First-principles data

According to PET-MAD-S 1.6 (machine-learned potential), Pb$_2$Pd$_3$Ga (R$\bar{3}$m) has an elastic stiffness constant C$_{44}$ of 10.31 GPa.